Calculated properties

r²SCAN predicts that an O atom (bonded to 3 In and 1 Zn; 3.23 Å from the defect) at an O vacancy (charge 0; the missing O was bonded to 1 In and 3 Zn; nearest metals In at 1.9 Å, Zn at 2.0 Å, Zn at 2.3 Å, Zn at 2.4 Å and In at 2.9 Å) in amorphous oxide of In and Zn in the atomic ratio 1:1 (remark: such values missed their lab check; a learned potential made the glass; it may ionize in a larger cell) has an oxygen-17 quadrupolar coupling C_Q of 3.99 MHz and an asymmetry parameter of the nuclear quadrupole interaction of 0.60.
r²SCAN predicts that an O atom (bonded to 1 In, 1 Ga and 2 Zn at 1.88 to 2.41 Å) in amorphous phase of In-Ga-Zn-O with 2:1:3 cation stoichiometry (undefected host, quenched structure no. 6) (remark: such values missed their lab check; a learned potential made the glass) has an oxygen-17 quadrupolar coupling C_Q of -2.63 MHz and an asymmetry parameter of the nuclear quadrupole interaction of 0.86.
HSE06 on r2SCAN geometries gives an O atom (bonded to 3 In and 1 Ga at 1.83 to 2.65 Å) in amorphous In-Ga-Zn oxide (In:Ga:Zn = 5:1:6) (defect-free, quenched sample 5) (remark: such values missed their lab check; a learned potential made the glass) an oxygen-17 quadrupolar coupling C_Q of 3.70 MHz.
r²SCAN predicts that an O atom (bonded to 2 Ga and 1 Zn; 3.83 Å from the defect) at interstitial H (charge +1; as a hydroxyl; nearest metals Ga at 2.3 Å, Zn at 2.4 Å, Zn at 2.4 Å, Ga at 2.7 Å and Ga at 3.0 Å) in amorphous In-Ga-Zn oxide (In:Ga:Zn = 1:4:1) (remark: such values missed their lab check; a learned potential made the glass) has an oxygen-17 quadrupolar coupling C_Q of 4.25 MHz and an asymmetry parameter of the nuclear quadrupole interaction of 0.16.